DFT results

## C14H22O2 (P21)
r2SCAN+rVV10 results
theoretical min. direct gap: 4.15 eV

## K2Cd3Te4 (Pnma)
r2SCAN+rVV10 results
theoretical min. direct gap: 2.03 eV
theoretical band gap including spin-orbit coupling: 1.80 eV
experiment: K2Cd3Te4 (phase not stated): band gap 2.26 eV